Calculated properties

zinc-blende SiGe [F-43m], Ni on Si's site, an ordered alloy, charge -2, spin 1, about C3v symmetry, nucleus: Si with 4 Ge at 2.37 to 2.41 Å, 3.84 Å from the atom with the most spin, mean of 3 alike
functional: DD-PBE0 on HSE06 geometries
remark: the isotropic part lacks core polarization
²⁹Si isotropic hyperfine coupling constant: -8.85 MHz
anisotropic part b of the silicon-29 hyperfine interaction (where A∥ = a + 2b): -1.34 MHz

beta-trisilicon tetranitride [P6_3/m], defect pair of a Ge substitutional on Si and a Ge substitutional on Si, charge -1, spin 1/2, about C1 symmetry, nucleus: Si with 4 N at 1.70 to 1.75 Å, 3.15 Å from the atom with the most spin
functional: DD-PBE0 on HSE06 geometries
remark: this charge is never the stable one; the isotropic part lacks core polarization
²⁹Si isotropic hyperfine coupling constant: -20.0 MHz
anisotropic part b of the silicon-29 hyperfine interaction (where A∥ = a + 2b): -1.09 MHz

Si (elemental silicon), defect pair of substitutional Te and a vacancy, charge 0, spin 1, about C3v symmetry, nucleus: Si with 4 Si at 2.35 to 2.37 Å, 2.37 Å from the atom with the most spin, mean of 6 alike
functional: r2SCAN on HSE06 geometries
remark: the ground state is unsure; the isotropic part lacks core polarization
²⁹Si isotropic hyperfine coupling constant: -11.0 MHz
anisotropic part b of the silicon-29 hyperfine interaction (where A∥ = a + 2b): -2.26 MHz

HfSiO4 [I41/amd], Cu on Hf's site, charge -1, spin 1, about C2v symmetry, nucleus: Si with 4 O at 1.63 Å, 3.39 Å from the atom with the most spin, mean of 2 alike
functional: DD-PBE0 on HSE06 geometries
remark: the isotropic part lacks core polarization
²⁹Si isotropic hyperfine coupling constant: -1.84 MHz
anisotropic part b of the silicon-29 hyperfine interaction (where A∥ = a + 2b): -0.85 MHz

4H-carborundum, Si self-interstitial, 4H polytype, charge +1, spin 1/2, about C1 symmetry, nucleus: Si with 4 C at 1.82 to 2.02 Å and 1 Si at 2.36 Å, with the most spin
functional: PBEsol on HSE06 geometries
remark: this charge is never the stable one; probably depends on the cell's size; sensitive to the k-mesh; rough, as it's sensitive to the k-mesh; the isotropic part lacks core polarization
²⁹Si isotropic hyperfine coupling constant: -24.7 MHz
anisotropic part b of the silicon-29 hyperfine interaction (where A∥ = a + 2b): -5.28 MHz

Si2N2O (disilicon dinitride oxide) [Cmc2_1], Cr substitutional on Si, charge -1, spin 3/2, about C1 symmetry, nucleus: Si with 1 O at 1.64 Å and 3 N at 1.69 to 1.74 Å, 2.99 Å from the atom with the most spin
functional: PBEsol on HSE06 geometries
remark: the isotropic part lacks core polarization
²⁹Si isotropic hyperfine coupling constant: -11.2 MHz
anisotropic part b of the silicon-29 hyperfine interaction (where A∥ = a + 2b): -0.68 MHz

alpha-quartz silicon(IV) oxide [P3_221], defect pair of a C substitutional on Si and a Zr substitutional on Si, charge -1, spin 1/2, about C1 symmetry, nucleus: Si with 4 O at 1.61 to 1.63 Å, 2.57 Å from the atom with the most spin
functional: r2SCAN on HSE06 geometries
remark: a lower, rearranged state exists; the isotropic part lacks core polarization
²⁹Si isotropic hyperfine coupling constant: -6.88 MHz
anisotropic part b of the silicon-29 hyperfine interaction (where A∥ = a + 2b): -1.38 MHz